Computed values

InGa3Se5 in P3m1 | HSE06 | theoretical band gap: 1.28 eV
tantalum cadmium carbide (Ta₄CdC₂) in #194 | r²SCAN | ρ: 13.81 g/cc | cohesive energy: 7.38 eV/atom | electronic DOS g(E_F): 0.294 per eV per atom
Ta3Hg2C2 in R-3m | r²SCAN | ρ: 15.22 g/cc | energy above the convex hull of competing phases: 154 meV per atom | cohesive energy: 6.04 eV/atom | electronic DOS g(E_F): 0.49 per eV per atom
Sc2Te3 in P21/m | r2SCAN+rVV10 | magnetic moment per atom: 0.00 μB per atom
iron ruthenium iridium germanide (FeRuIrGe) in #11 | r²SCAN | magnetic moment per atom: 0.00 μB per atom
AgZn2GaTe4 in I-42m, (102) surface | r²SCAN | VBM depth below vacuum: 5.32 eV
Cd₂ClHHgO₃ in #12 | r2SCAN+rVV10 | formation enthalpy: -1.07 eV/atom
AlHO₄Sr₃ in #140 | r²SCAN | average volume per atom: 14.1 Å^3/atom
sodium calcium cobalt oxide (NaCa₃CoO₆) in #15, (111̄) face | r²SCAN | adsorption energy of atomic hydrogen on a surface anion: -1.96 eV
Ge₈Mo₇Si₈Ta in #99 | r²SCAN | shear modulus G: 138 GPa | Young's modulus: 331 GPa
MoO2Cl2 in Cmc21 | r2SCAN+rVV10 | bulk modulus B: 18 GPa
magnesium mercury telluride (MgHg₂Te₃) in #9 | a search for surface states (r2SCAN+rVV10) (remark: may differ on a face or cut of like energy) | theoretical extension of empty surface states into the gap from the conduction band edge: 0.00 eV | theoretical extent of occupied surface states into the band gap: 0.00 eV | theoretical part of the energy gap E_g taken up by surface states: 0.00 eV
intermetallic Nb₃PdPt₆Au₂ in #8 | r²SCAN | average volume per atom: 16.0 Å^3/atom
CdCu₂Se₂SnTe₂ in #42 | r2SCAN+rVV10 | theoretical band gap: 0.00 eV
F₃GaOZn in #31 | r2SCAN+rVV10 | shear modulus G: 48 GPa | Young's modulus: 129 GPa
Cs₂Ge₃Pt₄Si in #115 | r²SCAN | formation enthalpy: -0.43 eV/atom